DFT results

When BeN$_{6}$O$_{14}$ in Fdd2 is calculated with r2SCAN+rVV10, the formation energy is -0.46 eV per atom.

We ran r²SCAN on Au$_{2}$InSb in R-3m and found that its mean interband ε2 from 800 to 2500 nm is 48.

When Fr2CeAgI6 in Fm-3m is calculated with r2SCAN+U shifted to the HSE06 gap, the refractive index at long wavelengths is 1.87, the electronic permittivity is 3.49, the refractive index at 589 nm is 1.91, the Abbe number is 28, the onset of direct absorption at 1 per μm is 4.44 eV and the calculated onset above band gap is 0.65 eV.

We ran r²SCAN on Zn$_{2}$Ga$_{4}$Al$_{5}$ in P-1 (remark: metallic, and in good metals electrons carry most of the heat) and found that its bulk over shear modulus is 3.95, its longitudinal sound speed is 4.38 km/s, its transverse sound speed is 1.90 km/s, its mean sound speed is 2.15 km/s, its Debye temperature is 250 K and its minimum lattice thermal conductivity is 0.70 W/(m K).

We ran r²SCAN on ScZrGa$_{3}$ in Cmcm and found that its interband ε2 (3 eV) is 16 and its interband ε2 (5 eV) is 13.

When PdAg$_{3}$ in I4/mmm is calculated with r²SCAN, the colour CIELAB (L*) is 80, the colour CIELAB (a*) is 3, the colour CIELAB (b*) is 6 and the colour CIELAB (C*) is 6.

When NbVS$_{4}$ in Cmm2 is calculated with r2SCAN+rVV10 shifted to the HSE06 gap, the refractive index at long wavelengths is 3.67, the electronic permittivity is 13.5, the refractive index at 589 nm is 3.10, the birefringence at long wavelengths is 0.662, the birefringence at 589 nm is 0.804 and the onset of direct absorption at 1 per μm is 1.12 eV.

When AgGaSnS$_{4}$ in I-4 is calculated with r2SCAN+rVV10, the electron density of states mass is 0.26 m_e, the effective density of conduction states at 300 K is 3.3e+18 per cm³, the distance to the next conduction band is 1.58 eV, the hole mass is 2.1 m_e, the hole density of states mass is 9.3 m_e and the effective density of valence states at 300 K is 7.1e+20 per cm³.